[GGA-PBE] Co₂Ni₃Si₁₀ in C2/m, neutral cobalt-site vacancy (V_Co), 45 atoms per supercell: density of electronic states g(E) within roughly 0.4 eV on either side of the Fermi level = 0.238 states/eV per atom
[rSCAN] WHfO₄ in Pmmm: density of electronic states g(E) within roughly 0.4 eV on either side of the Fermi level = 0.478 states/eV per atom
[GGA-PBE] HfZr2TiN4 in P2/m, W substituting for Zr (site 2 of 2), 1 in 8: density of electronic states g(E) within roughly 0.4 eV on either side of the Fermi level = 0.358 states/eV per atom
[GGA-PBEsol] Ag₆AlSn in Pmm2: density of electronic states g(E) within roughly 0.4 eV on either side of the Fermi level = 0.287 states/eV per atom
[LDA] rock-salt TiN in Fm-3m, Zr substituting for Ti, 1 in 16: density of electronic states g(E) within roughly 0.4 eV on either side of the Fermi level = 0.380 states/eV per atom
[rev-vdW-DF2] HfTi₃Si₄ in Pm: density of electronic states g(E) within roughly 0.4 eV on either side of the Fermi level = 0.397 states/eV per atom
[GGA-PBE] alpha-ditantalum carbide, neutral tantalum-site vacancy (V_Ta), biaxial ε_∥ = -1.5% on (0001), 27 atoms/cell: density of electronic states g(E) within roughly 0.4 eV on either side of the Fermi level = 0.378 states/eV per atom
[GGA-PBE] CaF2-type nickel disilicide, cobalt atom occupying a nickel lattice site (Co_Ni), 25% Co-doped (remark: doubtful): density of electronic states g(E) within roughly 0.4 eV on either side of the Fermi level = 0.188 states/eV per atom
[MS2] HfTi₂N₃ in P3̄m1: density of electronic states g(E) within roughly 0.4 eV on either side of the Fermi level = 0.352 states/eV per atom
[LDA] NbSnPtS₆, two-dimensional crystal: density of electronic states g(E) within roughly 0.4 eV on either side of the Fermi level = 0.334 states/eV per atom
[GGA-PBEsol] IrPtNi2Si4 in Pm, Al substituting for Ni (site 2 of 2), 1 in 8: density of electronic states g(E) within roughly 0.4 eV on either side of the Fermi level = 0.301 states/eV per atom
[LAK] TaNbP₂ in P6̄m2, molybdenum atom occupying a tantalum lattice site (Mo_Ta), 1 in every 9 substituted: density of electronic states g(E) within roughly 0.4 eV on either side of the Fermi level = 0.174 states/eV per atom